Computed values

OH-covered α-Al2O3(0001), 15.3 bridging OH per nm², recoil ejection of Al from the surface, Al atom 1.76 Å below the topmost atom, with 6 Al-O bonds to the surface, recoil along the outward surface normal, 1.37 nm² cell, 0 K by r2SCAN molecular dynamics (remark: not checked against measurements; may be off, as the trajectory didn't conserve energy well; it passes close to another atom) -> threshold recoil energy for ejection of Al as Al(OH)3 7.83 eV